Computed values

## Cu₅Ag₄ (I4/m), cell parameters taken from Pd₅Ag₄
r2SCAN results
mean distance to the nearest neighbour: 2.617 Å
mean distance from the Cu site to its first shell of neighbours: 2.738 Å

## GaSiO₃ (P3̄1m)
HSE12 results
calculated band gap: 5.87 eV

## BaTl₂O₄ (Cmcm), under uniaxial strain of +1.5% in the [001] direction, other dimensions fixed
r2SCAN results
mean distance to the nearest neighbour: 2.290 Å
shortest distance from Ba to its first shell of neighbours: 2.645 Å
longest distance from Ba to its first shell of neighbours: 3.032 Å

## La2Fe2SiGe3 (Cm)
PET-OMat-S (machine-learned potential) results
volume: 19.2 Å³/atom

## Ti₅WRu₄ (P4/mmm), under 8 GPa
r2SCAN+rVV10 results
density of states within about 0.2 eV of the Fermi level: 0.409 states/eV per atom

## Ag9Cu (C2/m)
LDA results
density of states within about 0.2 eV of the Fermi level: 0.249 states/eV per atom

## NbCoCu₄ (F4̄3m), +1.5% equibiaxial strain in (001)
SevenNet-l3i5 (machine-learned potential) results
energy relative to the unstrained cell: 4.258 meV/atom
mean in-plane stress, positive in tension: 3.483 GPa

## Ti₂RuCoSb₂ (R3m), cell parameters taken from Ti₂FeCoSb₂
BEEF-vdW results
density of states within about 0.2 eV of the Fermi level: 0.965 states/eV per atom

## kesterite-type Cu₂ZnSnS₄, under 16 GPa
PBEsol results
hole mass (harmonic mean over directions): 0.288 m_e

## Ti5Mo2 (I4/mmm)
SevenNet-l3i5 (machine-learned potential) results
remark: doubtful: it relaxed to a cell whose proportions differ from the given one's by over 8%
lowest optical phonon at the zone centre (negative if imaginary): 56.73 cm⁻¹

## AgInTeS (I212121), +2% uniaxial strain along [100]
r2SCAN results
energy relative to the unstrained cell: 0.781 meV/atom
uniaxial stress, positive in tension: 0.457 GPa

## Mg₃SnSe₂Te₂ (R3m), -2.4% equibiaxial strain in (112̄0)
TASK results
calculated band gap: 1.23 eV